Simulation summary

Ni2MnAl (space group Fm-3m) by r2SCAN => centre wavenumber of the strongest Raman band 192 cm-1
BiNiIO6 (space group P-31c, No. 163), evaluated at temperature T = 300 K by r2SCAN => a-axis lattice thermal conductivity of a single 100 nm grain 3.7 W/mK, phonon thermal conductivity in the b direction inside one 100 nm grain 3.7 W/mK, intragrain lattice thermal conductivity along c for a grain size of 100 nm 3.2 W/mK